formula	space group	system	functional	remark	largest long-lived d-shell local moment in the paramagnetic state [Bohr magnetons]	largest equal-time local magnetic moment of any d shell [Bohr magnetons]
fluorite-type Sn2Pt	-	Ti_Sn, 1 out of 16	PBEsol+DMFT	-	0.163	1.607
NiCo5S8	I-4m2	V_Co (q = 0) (6-fold site), 28-atom supercell	PBEsol+DMFT	-	0.374	1.542
NbFeBa2O6	Fm-3m	-	PBEsol+DMFT	not the ground state	4.702	4.730
Ni6MnTa	P4/mmm	-	PBEsol+DMFT	-	3.685	3.813
PtHfSi	Pnma	Mn_Si, 1 out of 8	PBEsol+DMFT	-	3.967	4.116
LiBa2RuO6	Fm-3m	Sr substituting for Ba, 1 in 8	PBEsol+DMFT	-	0.456	1.744
PdCo8	I4/mmm	Ni_Co (next to 10 Co and 2 Pd), 1 out of 24	PBEsol+DMFT	-	0.914	1.655
ordered Ba0.5Ca0.5RuO4	P-1	-	PBEsol+DMFT	-	1.291	1.960